Relaxed structures from a DFT study of the aqueous cleavage of the Si-Ge bond of Si(OH)3-GeH3 (a cluster model of SiGe) by NH2O⁻; 3 further explicit waters

They can include metastable forms and fragments. Learned potentials proposed many of the starting structures.

The reactants' complex (1 Ge, 14 H, 1 N, 7 O and 1 Si atoms, charge -1, singlet), relaxed in B3LYP-D4 in a continuum of water:
24
pbc="F F F"
O -0.776 0.732 2.085
Si 0.379 0.357 0.952
O 1.641 -0.246 1.835
O -0.117 -0.682 -0.166
Ge 1.078 2.412 -0.066
O 1.215 -2.938 -0.204
N 2.254 -2.682 0.74
O -3.175 1.391 0.904
O 0.314 -0.123 -2.753
O -2.692 -0.726 -0.741
H -1.644 1.036 1.72
H 1.964 -1.138 1.497
H 0.668 -2.089 -0.211
H 1.496 3.503 0.953
H -0.043 3.05 -0.927
H 2.288 2.235 -1.018
H 3.138 -2.758 0.227
H 2.241 -3.466 1.399
H -3.107 2.219 0.404
H -3.098 0.672 0.224
H 0.267 0.841 -2.831
H 0.172 -0.302 -1.782
H -2.759 -0.559 -1.693
H -1.704 -0.739 -0.546

The products' complex (1 Ge, 14 H, 1 N, 7 O and 1 Si atoms, charge -1, singlet), relaxed in B3LYP-D4 in a continuum of water:
24
pbc="F F F"
O -0.41 0.509 -2.73
Si 0.456 0.231 -1.348
O 1.958 0.777 -1.766
O 0.362 -1.246 -0.793
Ge 2.638 1.286 2.101
O -0.032 1.361 -0.187
N -1.355 1.143 0.34
O -2.958 -0.093 -1.65
O -1.816 -2.629 -1.322
O -0.056 -1.7 1.787
H -1.368 0.319 -2.619
H 2.67 0.591 -1.136
H -2.521 0.351 -0.877
H 3.733 1.336 3.184
H 2.957 0.151 1.114
H 2.598 2.629 1.353
H -1.675 2.078 0.607
H -1.223 0.629 1.218
H -2.729 -1.043 -1.533
H -2.059 -3.077 -0.498
H -0.96 -2.139 -1.112
H 1.277 1.023 2.77
H 0.128 -1.497 0.823
H 0.384 -0.988 2.275

An intermediate (1 Ge, 14 H, 1 N, 7 O and 1 Si atoms, charge -1, singlet), relaxed in B3LYP-D4 in a continuum of water:
24
pbc="F F F"
O 0.52 2.05 1.36
Si 0.379 1.276 -0.138
O 1.852 0.633 -0.7
O 0.493 2.789 -1.012
Ge -1.626 0.845 -1.418
O 0.029 -0.323 0.713
N 0.878 -0.604 1.846
O -2.421 -0.302 1.976
O 2.281 -2.03 -1.325
O -0.333 -2.708 -0.46
H 0.688 1.372 2.046
H 2.324 1.239 -1.289
H 1.088 3.434 -0.601
H -2.784 1.795 -1.007
H -1.409 1.127 -2.93
H -2.236 -0.58 -1.356
H 0.356 -1.287 2.402
H 1.69 -1.108 1.473
H -2.484 0.577 2.378
H -1.566 -0.284 1.481
H 1.403 -2.412 -1.112
H 2.163 -1.075 -1.111
H -0.278 -1.796 -0.065
H -1.007 -2.63 -1.151

An intermediate (1 Ge, 14 H, 1 N, 7 O and 1 Si atoms, charge -1, singlet), relaxed in B3LYP-D4 in a continuum of water:
24
pbc="F F F"
O 1.768 -2.576 -0.35
Si 0.547 -1.505 -0.242
O 0.365 -0.772 -1.687
O -0.739 -2.316 0.312
Ge -1.744 1.777 -1.418
O 0.854 -0.323 0.914
N 1.935 0.581 0.611
O -1.27 0.989 2.152
O -2.906 -0.87 0.914
O 3.925 -0.933 -0.674
H 2.647 -2.169 -0.557
H -0.227 0.04 -1.707
H 3.322 -0.254 -0.268
H -1.686 2.666 -0.08
H -3.197 1.177 -1.087
H -2.306 2.964 -2.33
H 1.495 1.397 0.168
H 2.255 0.896 1.531
H -1.584 -1.815 0.498
H -1.43 1.713 1.519
H -2.429 -0.195 1.457
H -3.178 -0.368 0.125
H 4.065 -0.635 -1.586
H -0.481 0.532 1.784
